Simulation summary

InZnLa in P63mc, #186 | LDA | density of states within about 0.4 eV of the Fermi level: 0.362 states/eV per atom
ordered Sn0.1875Si0.8125 in Pm, #6, bismuth replacing tin (site 2 of 3), 1 in 6 | r²SCAN | lattice constant a: 6.984 Å | lattice constant b: 3.967 Å | lattice constant c: 13.11 Å | mean distance from the doped site to its 4 nearest neighbours: 2.695 Å | change in volume per atom: 0.575 %
Hf5C3Sn2 in C2/m, N substituting for C (site 2 of 2), 1 in 9 | r²SCAN | density of states within about 0.4 eV of the Fermi level: 0.292 states/eV per atom
Ga6ScLa in P4/mmm, #123, germanium replacing gallium (next to 8 Ga, 2 La and 2 Sc), 1 in 24 | r²SCAN (remark: doubtful: the cells may differ in a second way, such as a distortion that only some of them made, so their differences needn't come from the stated change) | lattice constant a: 4.261 Å | lattice constant c: 8.615 Å | change in volume per atom: 0.219 %
Cu4RhSc in F-43m, #216, hafnium replacing scandium, 1 in 4 | WC | density of states within about 0.4 eV of the Fermi level: 0.626 states/eV per atom
FeCsCl4 in Pnma, #62, neutral vacant iron site, 24-atom cell | PBEsol | net spin moment of the cell: 16 μB | largest spin moment on one atom: 3.677 μB
ZnCaAsH in R-3m, #166, (11-20) surface plane, 6.1 Å film | HSE06 | calculated smallest direct gap: 1.902 eV
Al8CuAgW2 in P312, #149, zirconium replacing tungsten (next to 9 Al and 3 Cu), 1 in 6 | r2SCAN+SOC | density of states within about 0.4 eV of the Fermi level: 0.479 states/eV per atom